[DFT-LDA] BaAl2HfO6 (space group R32, no. 155): CBM effective mass = 0.53 m0